Calculated properties

compound & symmetry & method & net magnetic moment [μB/atom] \\
\hline
CuNi₁₅Ge₄ & #123 & DFT (r2SCAN) & 0.2 \\
Co₂Zr₂Si & #65 & DFT (r2SCAN) & 0.0 \\
Zr₄InS₈ & #216 & DFT (r2SCAN) & 0.0 \\
IrCoCuS₄ & #74 & DFT (r2SCAN) & 0.0 \\
CoNi₃Se₄ & #215 & DFT (r2SCAN) & 0.2 \\
Ni₇Mg₂ & #12 & DFT (r2SCAN) & 0.3 \\
VNiTaS₄ & #74 & DFT (r2SCAN) & 0.2 \\
CuPd₂La₃ & #11 & DFT (r2SCAN) & 0.0 \\